Simulation summary

A neutral C interstitial (C<sub>i</sub>) in fcc Ag (supercell size: 27 atoms, reference: pure elements) was studied in GGA-PBE, where its formation enthalpy equals 4.02 eV.

A neutral Sb vacancy (V<sub>Sb</sub>) (site 4 of 7) in Ga<sub>4</sub>Al<sub>3</sub>Sb<sub>7</sub> in Cm, #8 (supercell size: 42 atoms, reference: pure elements) was studied in LDA (remark: doubtful), where its formation enthalpy equals 3.06 eV.

Within r²SCAN, a neutral Nb vacancy (Vac<sub>Nb</sub>) in NbVC in P3m1, #156 (supercell size: 27 atoms, reference: pure elements) is found to have a formation enthalpy of 4.36 eV.

Within GGA-PBEsol, a neutral Zr vacancy (V<sub>Zr</sub>) in ordered Hf<sub>0.5</sub>Zr<sub>0.5</sub>O<sub>2</sub> in P2<sub>1</sub>/m, #11 (supercell size: 24 atoms, reference: pure elements) is found to have a formation enthalpy of 16.80 eV.

A neutral Hf vacancy (V<sub>Hf</sub>) (site 3 of 3) in Hf<sub>5</sub>CN<sub>4</sub> in R-3m, #166 (supercell size: 30 atoms, reference: pure elements) was studied in LDA, where its formation enthalpy equals 3.11 eV.

A neutral N vacancy in MoN in P63/mmc (32-atom cell, N-rich) was studied in PET-OMAD-S (machine-learned potential), where its formation enthalpy equals 1.64 eV.

Within GGA-PBE, a neutral O vacancy (V<sub>O</sub>) in α-TeO<sub>2</sub> (24-atom cell, Te-rich growth conditions) is found to have a formation enthalpy of 0.98 eV.

The neutral V_Li defect in LiNO3 in R-3c (40-atom cell, μi = μi(pure element)) was studied in GGA-PBEsol, where its formation enthalpy equals 5.13 eV.

A neutral N self-interstitial (N<sub>i</sub>) in ordered W<sub>0.25</sub>Mo<sub>0.75</sub>N in P-6m2, #187 (supercell size: 32 atoms, reference: pure elements) was studied in LDA (remark: doubtful: it includes the strain energy of another functional's geometry), where its formation enthalpy equals 2.33 eV.

A neutral Ni vacancy (V<sub>Ni</sub>) in Ni<sub>2</sub>B in I4/mcm, #140 (24-atom cell, B-rich growth conditions) was studied in SevenNet-l3i5 (machine-learned potential), where its formation enthalpy equals 0.83 eV.

Within GGA-PBE, a neutral O vacancy (V<sub>O</sub>) (site 7 of 8) in ordered Hf<sub>0.75</sub>Zr<sub>0.25</sub>O<sub>2</sub> in P1, #1 (supercell size: 24 atoms, reference: pure elements) is found to have a formation enthalpy of 6.22 eV.

Within rev-vdW-DF2, a neutral Li interstitial (Li<sub>i</sub>) in 2H-MoS<sub>2</sub> in P6<sub>3</sub>/mmc, #194 (24-atom cell, S-rich growth conditions) is found to have a formation enthalpy of -0.65 eV.

Within AM05, a neutral Hf-on-Ti antisite defect (Hf<sub>Ti</sub>) (site 2 of 2) in HfZrTi<sub>2</sub>O<sub>8</sub> in Pmm2, #25 (supercell size: 24 atoms, reference: pure elements) (remark: doubtful: it includes the strain energy of another functional's geometry) is found to have a formation enthalpy of -1.64 eV.

A neutral As-on-Sb antisite defect (As<sub>Sb</sub>) in ordered AlSb<sub>0.75</sub>As<sub>0.25</sub> in P-43m, #215 (supercell size: 32 atoms, reference: pure elements) was studied in PET-OMat-S+D3(BJ) (machine-learned potential), where its formation enthalpy equals -0.62 eV.

Within PET-OMat-S+D3(BJ) (machine-learned potential), a neutral S vacancy in Hf3SSe5 in P3m1 (63-atom cell, from the pure elements) is found to have a formation enthalpy of 3.74 eV.

Within LDA, a neutral Mo vacancy (next to 6 S) in Mo2S3Se in P-3m1 (36-atom cell, from the pure elements) (remark: doubtful: it includes the strain energy of another functional's geometry) is found to have a formation enthalpy of 6.93 eV.

Within rev-vdW-DF2, a neutral H interstitial (H<sub>i</sub>) in hcp Ru in P6<sub>3</sub>/mmc, #194 (supercell size: 36 atoms, reference: pure elements) (remark: doubtful: it includes the strain energy of another functional's geometry) is found to have a formation enthalpy of 0.50 eV.

Within SevenNet-0 (machine-learned potential), a neutral Al vacancy (V<sub>Al</sub>) in ordered Ga<sub>1.5</sub>Al<sub>0.5</sub>O<sub>3</sub> in R3, #146 (supercell size: 40 atoms, reference: pure elements) is found to have a formation enthalpy of 11.75 eV.

Within r²SCAN, a neutral H interstitial (H<sub>i</sub>) in Cu<sub>2</sub>InAlO<sub>4</sub> in C2/m, #12 (-0.5% biaxial strain in the (001) plane of the ordered structure, 32-atom supercell, referenced to the pure elements) (remark: doubtful: it includes the strain energy of another functional's geometry) is found to have a formation enthalpy of 0.75 eV.

Within r²SCAN+D3(BJ), a neutral Li interstitial (Li<sub>i</sub>) in beta-GaS (32-atom cell, Ga-rich growth conditions) (remark: doubtful: it includes the strain energy of another functional's geometry) is found to have a formation enthalpy of -0.32 eV.

A neutral Sr vacancy (V<sub>Sr</sub>) in SrSiN<sub>2</sub> in P2<sub>1</sub>/c, #14 (supercell size: 32 atoms, reference: pure elements) was studied in GGA-PBEsol, where its formation enthalpy equals 5.74 eV.

Within GGA-PBE, a neutral Si vacancy (V<sub>Si</sub>) (site 1 of 8) in Pt<sub>3</sub>Ni<sub>5</sub>Si<sub>8</sub> in Pm, #6 (supercell size: 32 atoms, reference: pure elements) is found to have a formation enthalpy of 1.26 eV.

A neutral Sn vacancy (V<sub>Sn</sub>) in ordered Sn<sub>0.5</sub>Ge<sub>0.5</sub>O<sub>2</sub> in Cmmm, #65 (supercell size: 24 atoms, reference: pure elements) was studied in SevenNet-l3i5 (machine-learned potential), where its formation enthalpy equals 10.48 eV.

Within SevenNet-l3i5+D3(BJ) (machine-learned potential), a neutral N vacancy (V<sub>N</sub>) (next to 4 Al and 2 Ga) in ordered Ga<sub>0.5</sub>Al<sub>0.5</sub>N in P4/mmm, #123 (in-plane strain: +0.8% biaxial, plane: (001), cell size: 32 atoms, μ<sub>i</sub> = μ<sub>i</sub>(pure element)) is found to have a formation enthalpy of 4.04 eV.